Simulation summary

- Ca3Zn6As3BiP2 (P31m): optB88-vdW (remark: doubtful: it includes the strain energy of another functional's geometry) E_mix (ref. CaZn2AsBi and CaZn2AsP, both P3m1) 5.945 meV atom⁻¹